Simulation summary

GaN(10-10) terminated with one F per top Ga and one H per top N, after adsorption of 1.0 HF per nm², 0.99 nm² supercell / r²SCAN+rVV10 (remark: from a provisional projection) / arithmetic mean of the F-H ICOHP over added F atoms bonded to 1 H: -9.23 eV / mean F-H bond order (ICOBI) for added F bonded to 1 H: 0.65